Simulation summary

r²SCAN+D3(BJ) gives C$_{4}$H$_{5}$N$_{2}$O$_{3}$P (P2$_{1}$/c, #14) (at a pressure of 4 GPa) a maximum distance from N to its first-shell neighbors of 1.341 angstrom and a dilatation ΔV/V of -17.37 %. LDA gives the strontium copper lead antimonide SrCu$_{2}$PbSb$_{2}$ (P$\bar{3}$m1, #164) a stiffness matrix element C33 of 70.13 GPa, a stiffness matrix element C44 of 37.47 GPa, a Poisson's ratio from the Hill-averaged bulk and shear moduli of 0.279, a longitudinal wave velocity of the polycrystalline aggregate of 3.749 km s⁻¹, an isotropic aggregate V$_{S}$ of 2.075 km s⁻¹ and an elastic Debye temperature θ$_{D}$ of 238.9 K. PBEsol+DMFT gives the yttrium ruthenium zinc carbide Y$_{2}$RuZnC (P4/mmm, #123) (ε$_{biax}$ = -1% in the (100) plane) a calculated bandgap energy of 0.00 eV. SevenNet-l3i5 (machine-learned potential) gives the strontium lanthanum tin oxide SrLa$_{2}$SnO$_{6}$ (R$\bar{3}$, #148) a lowest zone-centre optic mode frequency (negative when imaginary) of 109.3 cm^-1. LDA predicts that ScAuIn$_{5}$ intermetallic (P4/mmm, #123) (remark: doubtful: it includes the strain energy of another functional's geometry) has a ΔE$_{f}$ of -0.25 eV per atom. r²SCAN+SOC predicts that Hf$_{4}$Zn$_{2}$Cd$_{5}$ intermetallic (P2/m, #10) has a DOS within ~0.4 eV of E$_{F}$ of 0.708 states/eV per atom. r²SCAN+rVV10 gives RbKSrCr$_{2}$O$_{8}$ (R3m, #160) (ε$_{biax}$ = +3% in the (0001) plane) (remark: doubtful) a m$_{h}$* (harmonic average over directions) of 3.079 m₀. HSE06+D3 gives C$_{3}$H$_{20}$N$_{4}$Se$_{10}$ (Fmm2, #42) (constrained to the C$_{3}$H$_{20}$N$_{4}$S$_{10}$ lattice) a calculated bandgap energy of 1.90 eV. r²SCAN+rVV10 predicts that TiNb4 (C2/m) (-1.6% uniaxial strain along [100]) has a DOS within ~0.2 eV of E$_{F}$ of 1.398 states/eV per atom. SevenNet-0 (machine-learned potential) gives Mn2Nb5 (I4/mmm) an atomic volume of 16.3 Å³ per atom. r2SCAN gives the barium copper phosphide BaCu$_{2}$P$_{2}$ (P4/nmm, #129) an atomic volume of 18.3 Å³ per atom. MGGAC predicts that Sc2Si4O11 (P-1) (at 1.5 GPa) has a calculated minimum direct band gap of 5.057 eV. PBEsol gives TiMoCN (P4/mmm, #123) (remark: without LO-TO splitting) a highest-frequency Γ mode without LO–TO splitting of 580 cm^-1. PBEsol gives AuIn$_{2}$ intermetallic (Pnma, #62) (ε$_{biax}$ = -3% in the (001) plane) (remark: doubtful) a ΔE vs. the undeformed cell of 11.94 meV per atom. r²SCAN+rVV10 predicts that Ni$_{3}$As$_{2}$O$_{8}$ (P$\bar{1}$, #2) has a net spin moment of 0.46 μB per atom. PET-OMat-S (machine-learned potential) gives the barium tin sulfide Ba$_{5}$SnS$_{6}$ (C2/m, #12) (ε$_{biax}$ = +1.5% in the (100) plane) a ΔE vs. the undeformed cell of 2.962 meV per atom and a half-trace of the in-plane stress tensor (compression negative) of 0.973 GPa.